DFT results

crystal & case & functional & remark & result \\
\hline
reaction Al(CH3CH(CH2)CH3)3Cl* + TiCpCl2* → Al(CH3CH(CH2)CH3)2Cl* + Ti(CH3CH(CH2)CH3)CpCl2* on Al-terminated Al3Ti(110) & - & harmonic transition-state theory on optB88-vdW//rev-vdW-DF2 & the same calculation in rev-vdW-DF2 missed its lab check on barriers; an adsorbate's ring lies on the surface, and has nearly left its metal; further bonds break past the saddle & common logarithm of the rate constant of the back reaction in s⁻¹ per site, at 300 °C and unit coverages 1.9 \\
reaction Mo(PhEt)2* + O* → Mo(PhEt)* + cyclo[C(CH2CH3)CHCH(O)CHCHCH]* on Mo(111) & PhEt: ethylbenzene & harmonic transition-state theory on r2SCAN+rVV10//rev-vdW-DF2 & the same calculation in rev-vdW-DF2 missed its lab check on barriers; the barrier may be far too high, as the path may not begin at the reactant's lowest pose; only an estimate, as no saddle converged & common logarithm of the rate constant of the back reaction in s⁻¹ per site, at 300 °C and unit coverages -11.0 \\
HCOOH* → CHOH* + O* on Ru(10-15) precovered with 0.6 cymene nm⁻² & 1.69 nm² cell, cymene: p-cymene & harmonic transition-state theory on rev-vdW-DF2 & this method missed its lab check on clean surfaces' barriers; the barrier may be far too high, as the path may not begin at the reactant's lowest pose; the search may have missed a lower arrangement of the layer & common logarithm of the rate constant of the back reaction in s⁻¹ per site, at 300 °C and unit coverages -0.4 \\
the reaction Hf(CH3)2Cp2* → Hf(cyclo[CCHCHCHCH])(CH3)2(Cp)* + H* on Si-terminated HfSi(210) (axes b < c < a) & - & harmonic transition-state theory on rev-vdW-DF2 & this method missed its lab check on barriers; an adsorbate's ring lies on the surface, and has nearly left its metal & common logarithm of the rate constant of the back reaction in s⁻¹ per site, at 300 °C and unit coverages 1.3 \\
reaction SiCl3OC(CH3)(CHC(CH3)(O))* → acac* + SiCl3* on Ni/Si-terminated NiSi(010) (axes b < a < c) & acac: acetylacetonate & harmonic transition-state theory on optB88-vdW//rev-vdW-DF2 & the same calculation in rev-vdW-DF2 missed its lab check on barriers; the path may rise further; only an estimate, as no saddle converged & common logarithm of the rate constant of the back reaction in s⁻¹ per site, at 300 °C and unit coverages -0.4; log10 of the reactive sticking probability at 300 °C 0.0 \\
the reaction CH3CH2I* → CH3CHI* + H* on Rh(111) precovered with 5.0 I per nm² & 1.01 nm² cell & harmonic transition-state theory on RPBE//rev-vdW-DF2 & - & common logarithm of the rate constant of the back reaction in s⁻¹ per site, at 300 °C and unit coverages 7.8; log10 γ (reaction probability per gas-phase collision with the surface, no blocking by the layer, 300 °C) -21.8 \\
surface dissociation step CH2CHNCCH2* + * → CH2CNCCH2* + H* on Co/Si-terminated CoSi2(110) & - & harmonic transition-state theory on RPBE//rev-vdW-DF2 & - & common logarithm of the rate constant of the back reaction in s⁻¹ per site, at 300 °C and unit coverages 8.0; log10 of the reactive sticking probability at 300 °C -0.4 \\
decomposition of *IrH(PF3)4 to *IrH(PF3)3 and *PF3 on CO-modified Ir(111) (CO coverage 5.6 nm⁻²) & 1.61 nm² cell & harmonic transition-state theory on r2SCAN+rVV10//rev-vdW-DF2 & the same calculation in rev-vdW-DF2 missed its lab check on clean surfaces' barriers; no saddle was found on the path & common logarithm of the rate constant of the back reaction in s⁻¹ per site, at 300 °C and unit coverages -20.2; log10 γ (reaction probability per gas-phase collision with the surface, no blocking by the layer, 300 °C) -2.0 \\
W(C2H5)Br4* + H* -> WBr4* + C2H6* on W (110) & - & harmonic transition-state theory on RPBE//rev-vdW-DF2 & only an estimate, as no saddle converged; a reactant or product has no intact minimum & common logarithm of the rate constant of the back reaction in s⁻¹ per site, at 300 °C and unit coverages -3.1 \\
the reaction SiH2Cl* → SiHCl* + H* on Sc/Si-terminated ScSi(010) (axes c < a < b) & - & harmonic transition-state theory on RPBE//rev-vdW-DF2 & a pose with a barely broken bond is lower; the barrier may be far too high, as the top wasn't joined to the reactant; no saddle, as the path falls straight to the products & common logarithm of the rate constant of the back reaction in s⁻¹ per site, at 300 °C and unit coverages 5.9 \\
reaction SiH3Cl* → SiH2Cl* + H* on Si-terminated TaSi2(10-12) precovered with 3.9 N(CH3)2 per nm² & 1.53 nm² cell & harmonic transition-state theory on rev-vdW-DF2 & this method missed its lab check on clean surfaces' barriers; the surface itself rearranges; the layer rearranges into a higher form than its reference, and a lower one may exist; the saddle has no imaginary mode on a rigid slab & common logarithm of the rate constant of the back reaction in s⁻¹ per site, at 300 °C and unit coverages 7.4 \\
bond scission in SiHI2* yielding SiI2* + H* on Si-terminated Mo3Si(110) after adsorption of an additional 11.8 Si atoms nm⁻² & 1.35 nm² cell & harmonic transition-state theory on RPBE//rev-vdW-DF2 & the surface itself rearranges; an adsorbed state may be short-lived & common logarithm of the rate constant of the back reaction in s⁻¹ per site, at 300 °C and unit coverages 5.2 \\